First-principles data

- ZrSnS₃ (zirconium tin sulfide) (No. 62): r2SCAN+rVV10 rms atomic displacement of zirconium per Cartesian direction at 298 K 0.102 Å, rms atomic displacement of tin per Cartesian direction at 298 K 0.138 Å, rms atomic displacement of sulfur per Cartesian direction at 298 K 0.106 Å
- SrSnS₂ (strontium tin sulfide) (No. 14): r2SCAN + spin-orbit coupling 900 K intrinsic carrier concentration 4.3e+15 per cm³
- terbium oxide chloride (No. 129): DFT-r2SCAN slope of ω(P) for the highest-energy phonon 4.1 cm-1/GPa, γi of the highest-frequency mode 0.62, smallest Gruneisen parameter of phonon modes at 50 cm-1 and above 0.42, B 80 GPa
- Ga4SnSb2Se (I-42m), at 600 K: r2SCAN+rVV10 grain-interior phonon thermal conductivity parallel to a at 100 nm grain size 3.0 W/(m·K), lattice thermal conductivity κL of an individual 100 nm crystallite along the b axis 3.0 W/(m·K), lattice thermal conductivity along the c axis within a single 100 nm grain 2.4 W/(m·K)
- betaII-lithium iron orthosilicate: r2SCAN+U rms atomic displacement of lithium per Cartesian direction at 298 K 0.102 Å, rms atomic displacement of iron per Cartesian direction at 298 K 0.088 Å, rms atomic displacement of silicon per Cartesian direction at 298 K 0.069 Å, rms atomic displacement of oxygen per Cartesian direction at 298 K 0.084 Å
- CsRb2Au3Sb2 (R-3m): r2SCAN+rVV10 rms atomic displacement of cesium per Cartesian direction at 298 K 0.179 Å, rms atomic displacement of rubidium per Cartesian direction at 298 K 0.158 Å, rms atomic displacement of gold per Cartesian direction at 298 K 0.184 Å, rms atomic displacement of antimony per Cartesian direction at 298 K 0.147 Å
- SrCuP₂O₇ (No. 14): DFT-r2SCAN average phonon frequency of the Sr atoms 129 1/cm, average phonon frequency of the Cu atoms 201 1/cm, average phonon frequency of the P atoms 638 1/cm, average phonon frequency of the O atoms 518 1/cm
- Zn₃MnSe₄ (zinc manganese selenide) (No. 215): DFT-r2SCAN specific heat capacity at constant volume cV (T = 298 K) 0.335 kJ/(kg K)